Simulation summary

| compound | space group | system | method | average electron effective mass [m₀] |
|---|---|---|---|---|
| tetragonal zircon BiVO4 | I41/amd | +1.2% uniaxial strain along [110] | PBE | 1.25 |